Calculated properties

compound & system & theory & remark & result \\
\hline
bare monoclinic HfO2(001) & surface Hf atom (bonded to 4 O and H; 0.9 Å below the adsorbate-free surface's top heavy atom) beside intact adsorbed B2H6, coverage 0.95 per nm² & r2SCAN ΔSCF on r2SCAN+rVV10 geometries & its lab check passed, but had no case like this; the surface is metastable, as it has a lower form; at best metastable, as a reacted form is lower; a bond of the surface opens; less sure for a transition metal in a compound & ΔE$_{B}$(Hf 4f7/2) relative to the substrate line 0.35 eV; initial-state term of ΔE$_{B}$(Hf 4f7/2) relative to the substrate line 0.16 eV; final-state contribution to the Hf 4f7/2 core-level shift relative to the substrate peak 0.19 eV \\
(101) face of alpha-cristobalite SiO$_{2}$ with 2.4 O-bound trimethylsilyl groups and 2.4 OH groups per square nanometre & Hf atom (in a molecule with no bond to the surface; bonded to 4 N) of intact adsorbed Hf(NEt2)4, coverage 0.61 per nm² & PBEsol ΔSCF on r2SCAN+rVV10 geometries & not checked against measurements; one of several forms of this termination; less sure for a transition metal in a compound & core-level Hf 4f7/2 binding-energy shift (relative to Hf bonded to 4 N in gaseous Hf(NEt2)4) -0.63 eV \\